Simulation summary

Calculations on tetragonal CdSb2 (space group P43212, #96) with r2SCAN+rVV10 yield an average net Bader charge per Cd atom of 0.33 e and an average net Bader charge per Sb atom of -0.16 e.